First-principles data

According to harmonic transition-state theory on optB88-vdW//rev-vdW-DF2, MoO2F2* + B* → MoO2F* + BF* on Mo(110) predosed to 23.2 B per nm² (lateral cell area: 1.12 nm²) (remark: the same calculation in rev-vdW-DF2 missed its lab check on clean surfaces' barriers; may be too fast, as any rise to the separated fragments isn't counted) has a log10 of the forward rate constant in s⁻¹ (200 °C, per site at unit coverages) of 0.0, a log10 of the forward rate constant in s⁻¹ (300 °C, per site at unit coverages) of 2.2 and a log10 of the forward rate constant in s⁻¹ (400 °C, per site at unit coverages) of 3.8.